Computed values

At the DFT (r2SCAN) level, Ba<sub>8</sub>Pt<sub>4</sub>Ag (Cm) shows a mean Bader effective charge Q<sub>B</sub> of Ba of 1.02 e, a mean Bader effective charge Q<sub>B</sub> of Pt of -1.80 e and a mean Bader effective charge Q<sub>B</sub> of Ag of -0.99 e.

At the DFT (r2SCAN) level, SrGa<sub>2</sub>O<sub>4</sub> (P2<sub>1</sub>) shows an energy above hull (E<sub>hull</sub>) of 7 meV per atom, an E<sub>coh</sub> per atom of 5.14 eV atom⁻¹ and a density of 4.78 g/cc.